Calculated properties

1. BaMgRu2O8 (I-4): MACE-MPA-0 (machine-learned potential) (remark: doubtful: the cell and its end members may not have kept one structure) excess enthalpy over a mechanical mixture of I41/a BaRuO₄ and I41/a MgRuO₄ 87.79 meV per atom